Zr$_4$Co$_4$NiPd (space group Pmmm, #47) (periodic 1/1 multilayer) was studied in EAM (force field), where its bulk modulus K equals 152 GPa.
BiSeI (bismuth selenoiodide) (space group P6$_3$mc, #186) was studied in PET-OMat-S+D3(BJ) (machine-learned potential), where its bulk modulus K equals 22 GPa.
Within PET-OMAD-S (machine-learned potential), Ta$_2$NbW$_3$ (space group R-3m, #166) is found to have a bulk modulus K of 236 GPa.
Rb$_2$Pt$_3$Se$_2$S$_2$ (space group Fmm2, #42) (periodic 1/1 multilayer) was studied in PET-OMat-S (machine-learned potential), where its bulk modulus K equals 19 GPa.
Within PET-OMat-S (machine-learned potential), Nb2Ru4TiAl (space group P4/mmm) (1 + 1 superlattice) is found to have a bulk modulus K of 218 GPa.
Ti$_6$SnGeN$_2$ (space group Amm2, #38) (periodic 1/1 multilayer) was studied in SevenNet-0 (machine-learned potential), where its bulk modulus K equals 145 GPa.
Pb3SnSe2Te2 (space group Cm) was studied in MACE-MPA-0 (machine-learned potential), where its bulk modulus K equals 36 GPa.
HfAuIn (space group F-43m, #216) was studied in PET-MAD-S 1.6 (machine-learned potential), where its bulk modulus K equals 118 GPa.